formula; symmetry; system; functional; remark; result
a-HfO₂/a-In₃GaZn₂O₈ stack; -; "O atom (bonded to 1 In at 2.02 Å and 2 Hf at 2.05 to 2.17 Å; 2.3 Å from the defect's centre; 0.3 Å into the amorphous In3GaZn2O8 from the interface) at an O vacancy (charge +2; 0.7 Å into the amorphous In3GaZn2O8 from the interface) in a stack"; PBEsol ΔSCF on HSE06 geometries; "atoms' shifts narrowly missed their lab check; one small model of the interface"; "O 1s CLS vs. the same atom with the defect absent 0.66 eV; O 1s binding-energy shift excluding final-state screening, vs. the same atom with no defect 0.66 eV; final-state contribution to the O 1s core-level shift relative to the same atom without the defect 0.00 eV"
baddeleyite-type HfO₂; -; defect pair of a Mg substitutional on Hf and a W substitutional on Hf (Mg_{Hf}–W_{Hf}), charge -1, spin 1/2, about C1 symmetry, nucleus: O with 3 Hf at 2.15 to 2.26 Å and 1 W at 2.17 Å, 2.17 Å from the atom with the most spin; HSE06; -; "¹⁷O principal hyperfine coupling constant (smallest in magnitude) 1.54 MHz; intermediate-magnitude principal value of the ¹⁷O hyperfine tensor 3.15 MHz; ¹⁷O principal hyperfine coupling constant (largest in magnitude) -11.2 MHz; core contribution to the ¹⁷O Fermi contact term 2.09 MHz"
pristine Ta(110); -; ordered monolayer of the carboxylic acid C12H22O2 (R-COOH → RCOO* + ½ H2, R = undec-10-enyl), 4.35 molecules per nm², 1 per cell; optB88-vdW on rev-vdW-DF2 geometries; "not checked against measurements; noisy by about 0.05 eV"; substrate work function before coating 4.99 eV
O vacancy near the interface of orthorhombic Hf₀.₅Zr₀.₅O₂(100) on amorphous Al₂O₃; -; 1.3 Å into the amorphous Al2O3 from interface 1, at a site bonded to 3 Al; r2SCAN; "one site in one model; shallow levels aren't counted; includes a wider rearrangement of the stack; a lower structure may be missing"; "stable charge state with the Fermi level at the VBM of orthorhombic Hf₀.₅Zr₀.₅O₂ 2 e; favored charge state at EF = EC of orthorhombic Hf₀.₅Zr₀.₅O₂ 0.00 e"
cubic La₂O₃; Ia-3; In substitutional on La (In_{La}), on the 8a site with 6 O neighbours at a mean 2.45 Å; r2SCAN; -; "nearest-neighbour In–O distance, charge state +2 2.13 Å; off-center displacement of In (charge state +2) 0.39 Å; nearest-neighbour In–O distance, charge state +1 2.20 Å; off-center displacement of In (charge state +1) 0.15 Å; nearest-neighbour In–O distance, charge state 0 2.29 Å; off-center displacement of In (charge state 0) 0.00 Å"
hydroxylated bixbyite In2O3(111), with 3.4 bridging OH per nm²; -; "reaction O-H* + InEt2(hmds) → O-InEt2* + SiMe3(NHSiMe3) (first ligand exchange; hmds = bis(trimethylsilyl)amido), 1.78 nm² cell"; RPBE//r2SCAN+rVV10; not checked against measurements; "adsorption energy before reaction (negative if bound) 0.35 eV; reaction energy ΔE, separated reactants → separated products -0.07 eV; energy of reaction from isolated reactants to isolated products, at the best site identified -0.80 eV; energy of the adsorbed products relative to the separated reactants, before desorption 0.23 eV; energy cost of desorbing the gaseous product from the surface -0.30 eV"
monoclinic ZrO2; P21/c; Cl on O's site next to interstitial F, charge +1, spin 1/2, on the O site with 3 Zr at a mean 2.09 Å, about C1 symmetry, nucleus: O with 4 Zr at 2.17 to 2.26 Å, 2.66 Å from the atom with the most spin; DD-PBE0 on HSE06 geometries; this charge is never the stable one; "isotropic part of the ¹⁷O hyperfine tensor -7.78 MHz; anisotropic ¹⁷O hyperfine coupling constant b (A∥ = a + 2b) -4.23 MHz; quadrupolar coupling constant χ of oxygen-17 -0.80 MHz; net spin within the atom's Voronoi cell 0.023 electrons"
the reactant complex of the gas-phase abstraction TaF5 + GeH3 → TaF4 + GeH3F; -; doublet; ωB97X-D3(BJ); -; "entropy with respect to the infinitely separated reactants (298 K, 1 bar) -133.5 J/(mol K); d(Ta–Ge) of the additional bond between the reactants 3.03 Å; Mayer bond index of the additional Ta–Ge bond joining the two reactants 0.33; sum of Hirshfeld atomic charges Σq over the fragment from reactant 1 -0.21 e; sum of atomic spin populations over the first reactant 0.31"
zinc blende GaN with Li on 4.17% of the cation sites and Ta on 4.17% of the cation sites; -; stress-free, one quasi-random Ga44Li2Ta2N48 cell; r2SCAN+rVV10; not checked against measurements; a-axis lattice parameter 4.507 Å
CdTe (space group F-43m) doped with 4.5×10²⁰ cm⁻³ P occupying 3.12% of the Te sublattice; -; periodic array of neutral dopants, at the undoped r2SCAN+rVV10 lattice, no spin-orbit coupling; TASK on r2SCAN geometries; not checked against measurements; "energy of the VBM above the Fermi level for the undoped host at the same hole concentration, assuming rigid bands 0.127 eV; D(EF) for rigid bands of the pure host at matched hole density 5.4e+21 per eV per cm³"
HfZrO₄; Pc; defect pair of an Al substitutional on Hf and a La substitutional on Hf (Al_{Hf}–La_{Hf}), polar orthorhombic phase, Hf and Zr in alternate (001) planes, charge -1, spin 1/2, about C1 symmetry, nucleus: La with 8 O at 2.21 to 2.95 Å, part of the defect, 2.6 Å from the atom with the most spin; DD-PBE0 on HSE06 geometries; this charge is never the stable one; net spin within the atom's Voronoi cell 0.009 electrons
dissociation of adsorbed Co(CH₂CHCH₂)(CO)₃ into adsorbed Co(CO)₃ and CH₂CHCH₂ on the Co/Si-terminated CoSi(100) surface bearing 6.4 Cl atoms per nm²; -; 1.56 nm² cell; harmonic transition-state theory on RPBE//rev-vdW-DF2; "the surface itself rearranges; the layer rearranges into a higher form than its reference, and a lower one may exist; only an estimate, as no saddle converged; may be too fast, as any rise to the separated fragments isn't counted"; log10 of the reactive sticking coefficient at 300 °C, neglecting site blocking by the layer -42.3
α-quartz SiO₂(10-10), vicinal silanol density 7.6 nm⁻²; -; band of the Si-O stretch of OH bonded to Hf and Si (2 modes per cell) at the reacting site after the step O-H* + HfCl4 → O-HfCl3* + HCl, 1.3 nm² cell; r2SCAN+rVV10; "such values missed their lab check in r2SCAN+rVV10; the product may have lower forms"; "ω_harm (lowest mode of the band) 885 cm^-1; harmonic wave number of the uppermost mode in the band 906 cm^-1"
acid hydrolysis of the Si–O bond in the SiO₂ cluster model Si(OH)F₂-OSiH₃ by aqueous H₃O⁺; -; 1 further explicit water, etchant at 1 mol/L, associative path; ωB97M-V/SMD//B3LYP-D4; "this method missed its lab check; with so few waters the barrier may be far off"; "overall free-energy barrier ΔG‡ (25 °C, largest climb from the reactants or any earlier minimum) 102.1 kJ/mol; base-10 logarithm of the per-bond Eyring rate in s⁻¹ at 25 °C and an etchant concentration of 1 mol L⁻¹ -5.1; per-bond log_10(k_TST/L mol⁻¹ s⁻¹) at 25 °C in the dilute limit -5.1"
WC; P-6m2; WC-type structure, under a constant hydrostatic pressure of 8 GPa, in shear on (0001) along [1-100], other stresses relaxed, stress and strain counted from the hydrostatic state; PBEsol; -; "true shear stress at a shear strain of 1.4% 4.75 GPa; true shear stress at a shear strain of 3.5% 11.8 GPa; true shear stress at a shear strain of 7% 22.9 GPa; true shear stress at a shear strain of 10.5% 32.6 GPa; true shear stress at a shear strain of 14% 38.6 GPa; true shear stress at a shear strain of 15.8% 39.6 GPa"
Si2Cl6 adsorbed on Si-terminated NbSi2(10-12) precovered with 3.9 Si per nm²; -; 1.53 nm² cell; rev-vdW-DF2; "this method missed its lab check on clean surfaces; the search may have missed a lower arrangement of the layer"; "adsorption energy, with more negative values meaning stronger binding -0.61 eV; change in adsorption energy relative to the clean surface (positive = weaker binding) -0.09 eV"
aqueous Si(NH₂)(OH)₂-OSiH₃ + H₃PO₄ + H₃O⁺ reaction (Si–O cleavage, silicon oxynitride cluster model); -; 3 further explicit waters, etchant at 1 mol/L, its parts already together, associative path; ωB97M-V/SMD//B3LYP-D4; this method missed its lab check; electronic energy of the product complex relative to the isolated reactants -74.6 kJ/mol
Sr- and W-codoped o-ZrO₂ (Pca2₁), Sr at 6.25% and W at 6.25% of the cation sublattice; -; stress-free, one quasi-random Zr28Sr2W2O64 cell, single domain, axis 1 the long one and 3 along the polarization as counted from fluorite; HSE06; not checked against measurements; thin-film piezoelectric coefficient d33,f along c, substrate-clamped -5.37 pm/V
surface step Al(CH₃)₂* + CuCl* → Al(CH₃)₂Cl* + Cu* on the Al/Cu-terminated (001) surface of η2-CuAl, indexed with b < c < a; -; -; optB88-vdW//rev-vdW-DF2; the same calculation in rev-vdW-DF2 missed its lab check; activation energy relative to the separately adsorbed reactants 0.32 eV
amorphous In-Ga-Zn oxide (In:Ga:Zn = 3:2:1); -; "In atom (neighbours O at 2.07, 2.12, 2.23, 2.39 and 2.39 Å; H at 1.77 Å; nearest metal In at 3.12 Å; 1.77 Å from the defect) at an O vacancy holding two H (charge 0; as two H on metals; the missing O was bonded to 3 In and 1 Ga; nearest metals In at 2.1 Å, Ga at 2.2 Å, In at 2.4 Å, In at 2.4 Å and Ga at 3.7 Å)"; r2SCAN; "not checked against measurements; a learned potential made the glass; with the core hole its sign may differ"; "initial-state In 1s binding energy relative to the average for indium in the defect-free film -0.03 eV; change in the atom's initial-state In 1s binding energy on introducing the defect 0.02 eV"
Si vacancy near the Al₂O₃/Si(001) interface; -; 3.0 Å into the Si from interface 2, the lower (001) face of Si against Al2O3, at a site bonded to 4 Si; HISS; "one site in one model; a nearby site is lower; a lower state of another sort isn't counted; a broken-symmetry spin state; the same calculation in HSE06 missed its lab check"; "effective correlation energy U (negative for negative-U behavior), charge state +1 0.28 eV; effective correlation energy U (negative for negative-U behavior), charge state 0 0.86 eV"
Ge; -; defect pair of a substitutional Si dopant and a substitutional Si dopant (Si_{Ge}–Si_{Ge}), at the measured lattice, charge 0, D3d symmetry, local vibrational mode: the 3rd highest of 3, shared by the defect's Si and Si, 2-fold degenerate; RPBE; -; harmonic vibrational frequency (64-site supercell, single k-point) 358 cm^-1
MgO; -; defect pair of a F substitutional on O and a Mg vacancy (F_{O}–V_{Mg}), charge +1, spin 1, about Cs symmetry, nucleus: O with 6 Mg at 2.05 to 2.14 Å, 5.91 Å from the atom with the most spin; HSE06; HSE06, which gave the structure, may spread the hole too far; "isotropic part of the ¹⁷O hyperfine tensor -0.86 MHz; anisotropic ¹⁷O hyperfine coupling constant b (A∥ = a + 2b) -2.58 MHz; quadrupolar coupling constant χ of oxygen-17 -0.68 MHz; η_EFG 0.47; net spin within the atom's Voronoi cell 0.028 electrons; PAW-sphere p spin population of the atom 0.025 electrons"
aqueous scission of the Si-Si bond in SiF₂-Si by water, assisted by H₃PO₄, on the edge of a 10-atom silicon cage terminated with H, a cluster model of Si (100); -; 3 further explicit waters, etchant at 1 mol/L, associative path; LC-ωPBE-D3(BJ)/SMD//B3LYP-D4; "this method missed its lab check; the change with temperature is unreliable"; "base-10 logarithm of the per-bond Eyring rate in s⁻¹ at 80 °C and an etchant concentration of 1 mol L⁻¹ -2.8; base-10 logarithm of the per-bond Eyring rate in s⁻¹ at 160 °C and an etchant concentration of 1 mol L⁻¹ -2.0"